Simulation summary

Crystal & Theory & Result \\
\hline
P63/mmc TaS2(0001) on Pmmn CuTe(001) & r2SCAN+rVV10 & work of separation 0.354 J/m²; shortest distance across 3.48 Å; contact potential 1.44 eV \\
α-CaF2 (110)/orthorhombic AlGaN2 (100) [wurtzite (11-20)] stack & r2SCAN+rVV10 & work of separation 1.52 J/m²; shortest distance across 1.76 Å; interface dipole -2.22 eV \\